Calculated properties

C3NbTa2 (P-6m2), -1% uniaxial strain along [0001] | r²SCAN+rVV10 | N(E) within ~0.4 eV of EF 0.414 states/eV per atom
NbWSn2S8 (Cm), +3% uniaxial strain along [100] | optB88-vdW | N(E) within ~0.4 eV of EF 0.364 states/eV per atom
Ta2NbP3 (P3m1) | DFT (LDA) | N(E) within ~0.4 eV of EF 0.625 states/eV per atom
Hf2Si6C5Ge3 (P3m1) | DFT (r2SCAN) (remark: doubtful: the average over energy may be far from the value at the Fermi level itself, and can even change the other way) | N(E) within ~0.4 eV of EF 0.218 states/eV per atom
Mo3Se8Ta (P-6m2), +0.8% biaxial strain in the (0001) plane | PBE+D3(BJ) (remark: doubtful) | N(E) within ~0.4 eV of EF 0.197 states/eV per atom
HfN6Nb2V3 (P3m1) | BLYP | N(E) within ~0.4 eV of EF 0.392 states/eV per atom
Mo3Se3Te5Zr (Pm), +1.5% biaxial strain in the (001) plane | PBE+D3(BJ) | N(E) within ~0.4 eV of EF 0.475 states/eV per atom | strain-induced change in total energy 2.966 meV/atom | average in-plane normal stress (+ tensile, − compressive) 1.502 GPa
As2GaSb (Cm) | DFT-PBE | N(E) within ~0.4 eV of EF 0.278 states/eV per atom